Calculated properties

formula	symmetry	method	bulk elastic modulus [GPa]
Hf4Mn3Ir	Pmmm	GGA-PBEsol	187